Relaxed structures from a DFT study of the gas-phase ligand exchange CoCl2 + SiH3N(CH3)2 → Co(N(CH3)2)Cl + SiH3Cl

They can include metastable forms and fragments. Learned potentials proposed many of the starting structures.

The reactants' complex (2 C, 2 Cl, 1 Co, 9 H, 1 N and 1 Si atoms, quartet), relaxed in ωB97X-D3(BJ):
16
pbc="F F F"
Co 0.368 0.932 1.8
Cl -1.551 1.11 2.791
Cl 2.493 1.308 1.86
C -1.04 0.84 -0.722
H -1.93 0.997 -0.096
H -0.587 1.818 -0.942
H -1.343 0.366 -1.672
N -0.067 -0.01 0.004
C -0.67 -1.325 0.326
H -0.965 -1.858 -0.594
H -1.556 -1.177 0.96
H 0.057 -1.942 0.876
Si 1.437 -0.212 -0.946
H 1.025 -0.887 -2.209
H 1.978 1.126 -1.248
H 2.352 -1.085 -0.188
